DFT results

compound  symmetry  functional  min. NN distance for Ru [Å]
RuLaBa2O6  C2/m  r²SCAN  1.963